{"formula": "beta-Ga2O3", "sg": "C2/m", "case": "Nb on Ga's site, charge +1, spin 1/2, on the Ga site with 6 O at a mean 2.00 Å, about Cs symmetry, nucleus: Ga with 4 O at 1.82 to 1.88 Å, 3.49 Å from the atom with the most spin, mean of 2 alike", "xc": "HSE06", "remark": "rough, as it's sensitive to the k-mesh; the isotropic part lacks core polarization", "principal value of A(⁶⁹Ga) closest to zero [MHz]": 12.6, "middle principal value of A(⁶⁹Ga) by magnitude [MHz]": 12.7, "⁶⁹Ga principal hyperfine coupling constant (largest in magnitude) [MHz]": 14.8}
{"formula": "wurtzite gallium nitride", "sg": "P63mc", "case": "Cd-Si pair (Cd_Ga–Si_Ga), charge +1, spin 1/2, about C1 symmetry, nucleus: Ga with 4 N at 1.92 to 1.99 Å, 1.95 Å from the atom with the most spin", "xc": "HSE06", "remark": "the isotropic part lacks core polarization", "principal value of A(⁶⁹Ga) closest to zero [MHz]": -92.6, "middle principal value of A(⁶⁹Ga) by magnitude [MHz]": -96.1, "⁶⁹Ga principal hyperfine coupling constant (largest in magnitude) [MHz]": -97.5}